| Formula | Space group | System | Method | Adsorption energy of NH3 on a metal or metalloid ion [eV] |
|---|---|---|---|---|
| low-temperature GaLiSi2O6 clinopyroxene(110) | - | on: cation | DFT-r2SCAN | -1.32 |
| Ta2O5(010) | Pnma | on: cation | DFT-r2SCAN | -1.31 |
| Cr3B7O13Br | F-43c | (110) surface | r2SCAN+U | -1.77 |